Computed values

Q: What does HSE06 give for C2CuNa (#123)?
A: The calculated lowest direct band-gap energy E_dir is 2.344 eV and the optical transition energy (median) is 6.633 eV.

Task: estimate the mBJ result for AgBa2GaO4 (#123).
Answer: calculated Eg 2.61 eV

Q: What does r²SCAN give for BLiSe2 (#122)?
A: The cell volume per atom is 17.7 Å^3/atom.

Q: What does GGA-PBEsol give for AgIn3Ir2Y3 (#189) (at 8 GPa)?
A: The density of electronic states g(E) within roughly 0.2 eV on either side of the Fermi level is 0.620 states/eV per atom.

Task: estimate the HSE06 result for Al4GeSe10Zr (#38).
Answer: calculated lowest direct band-gap energy E_dir 0.698 eV

Q: What does SevenNet-0 (machine-learned potential) give for O6Si2Sn (#21) (C222 ordering, 33% unlike pairs)?
A: The cell volume per atom is 16.3 Å^3/atom.

Q: What does HLE16 give for half-Heusler TiNiGe (F-43m) (+2.4% uniaxial strain along [111], other dimensions held)?
A: The CBM effective mass is 0.82 m_0.

Measurements on unstrained CaO (NaCl type, Fm-3m) find a smallest direct gap of 6.88 eV (single crystal, 2 K, direct gap at X point).
Q: What does PBE0 give for rock-salt quicklime (#225) (uniaxial ε_[110] = +2.4%, ε⊥ = 0)?
A: The calculated lowest direct band-gap energy E_dir is 6.408 eV.